Simulation summary

crystal & case & method & remark & standard deviation of the whole ESR pattern from In, Ga and H hyperfine splittings [mT] & standard deviation of the whole ESR pattern from In, Ga and H hyperfine splittings (without the nucleus that adds most) [mT] & participation ratio of the spin (as a share of a cell of about 170 atoms) \\
\hline
InGaZnO$_{4}$ quenched into the amorphous state at 270 K ps⁻¹ & O vacancy holding one H (charge 0; as H on metal; the missing O was bonded to 1 In, 1 Ga and 2 Zn; nearest metals Ga at 1.8 Å, Zn at 2.1 Å, In at 2.4 Å, Zn at 2.6 Å and Ga at 2.6 Å) & r2SCAN & not checked against measurements; a learned potential made the glass; this form is never the stable one in HSE06 & 168.8 & 46.0 & 0.051 \\